| crystal | space group | system | functional | remark | result |
|---|---|---|---|---|---|
| Ga2GeSe | I-42d, No. 122 | point defect V_Se | r2SCAN with HSE06 band edges | further charges may be stable | transition level (0/2+) above Ev 0.41 eV; transition level (0/2+) below Ec 0.79 eV; transition level (2-/0) above Ev 0.97 eV; transition level (2-/0) below Ec 0.23 eV |
| rubidium tetraiodozincate(011) | P21/m, No. 11 | Rb-terminated, with I beneath, from the bulk band edges | r2SCAN+rVV10 | - | ionization energy 5.7 eV |
| B2 cobalt aluminide(100) | Pm-3m, No. 221 | terminated by a half-occupied layer of Al, with Co beneath | r²SCAN | - | E_vac − EF 4.4 eV |
| magnesium metaphosphate(110) | C2/c, No. 15 | O-terminated, with MgO beneath, from the bulk band edges | HSE | - | ionization energy 8.7 eV |
| HfSiO4 | I41/amd | N on O's site next to P on Si's site | HSE | N_O–P_Si(+6) may not be converged; the host may rearrange around N_O–P_Si(+6); N_O(+5) may not be converged; the host may rearrange around N_O(+5) | pairing energy (EF at the VBM, positive = bound) -1.40 eV |
| rhombohedral lanthanum aluminate(10-11) | - | terminated by a half-occupied layer of LaO, with O beneath | r²SCAN | - | surface energy σ 1.8 J m-2 |
| CuLa4O7(010) | C2/m, No. 12 | CuLa4O7-terminated, with CuLa4O7 beneath | r²SCAN | - | computed Eg,surf 0.87 eV |
| AlGaSrS4 | P4/nbm, No. 125 | point defect Fe_Ga | HSE | - | donor level (0/+) above Ev 0.02 eV; donor level (0/+) below Ec 3.72 eV; acceptor level (-/0) above Ev 2.02 eV; acceptor level (-/0) below Ec 1.72 eV |
| MgKP(101) | P4/nmm, No. 129 | K-terminated, with Mg beneath, from the bulk band edges | HSE | - | ionization energy 3.0 eV |
| Al3Sr3Ge2SbO14 | P321, No. 150 | point defect Li_Sr | HSE | further charges may be stable | acceptor level (-/0) above Ev 1.01 eV; acceptor level (-/0) below Ec 4.46 eV |
| HgMg3Te4 | P-43m, No. 215 | point defect Te_i | r2SCAN+rVV10 with HSE06 band edges | - | double donor level (+/2+) above Ev 0.12 eV; double donor level (+/2+) below Ec 1.87 eV; donor level (0/+) above Ev 0.64 eV; donor level (0/+) below Ec 1.35 eV |
| HfCu2Te3 | P21/m, No. 11 | - | r2SCAN+rVV10 | - | monolayer EA 4.20 eV; layer thickness between outermost atomic planes 3.78 Å; layer strain upon isolation from the bulk 0.0 %; bulk layer spacing d 6.89 Å; d_min (interlayer, atom to atom) 3.98 Å |